r²SCAN predicts that Mg₂Pt in I4/mcm has a cell volume per atom of 18.8 Å³ per atom. HSE gives Zn₂GeSiSbP₃ in P1 a theoretical bandgap of 1.48 eV. r²SCAN predicts that Ag₂AlSn in P4/mmm (remark: doubtful) has a mean carrier speed at the Fermi energy of 11.44 10⁵ m/s. HSE gives Ti3Cr2Si2C7 in R3m a maximum local spin moment of 2.143 μ_B. GGA-PBEsol gives K₂AgIrCl₆ in P3̄m1 (uniaxial [11̄00] strain of +0.5%) a lowest optical phonon frequency at Γ (imaginary shown as negative) of -29.75 cm^-1. WC predicts that HfZrC₂ in Pmmn has a density of electronic states g(E) within roughly 0.2 eV on either side of the Fermi level of 0.146 states/eV per atom. r²SCAN predicts that CaZrP₂ in R3̄m (remark: without LO-TO splitting) has an ω_max(Γ) of 331 cm^-1. GGA-PBEsol gives Lu2Pd2PBiO2 in P4mm a K0 of 80 GPa. GGA-PBEsol gives Au₂SnSb in R3̄m (+0.75% biaxial strain parallel to (112̄0)) a lowest optical phonon frequency at Γ (imaginary shown as negative) of 77.72 cm^-1. optPBE-vdW predicts that TiCu2Al3 in Pm has a density of electronic states g(E) within roughly 0.2 eV on either side of the Fermi level of 0.408 states/eV per atom. Experimentally, SrAl4O7 (C2/c) has an optical gap of 5.11 eV (powder, doped with 15% Dy3+, combustion synthesis, UV absorption). HSE gives SrAl₄O₇ in C2/c (uniaxial [010] strain of -1%) a theoretical bandgap of 5.61 eV. GGA-PBEsol predicts that LaCuGa₂ in R3̄m has a formation energy per atom of -0.50 eV/atom.